Computed values

1. ordered CsLiCdSe1.5S0.5 [C2, monoclinic]: DFT (r2SCAN) mean distance from the Cs site to its 20 nearest neighbours 4.103 Å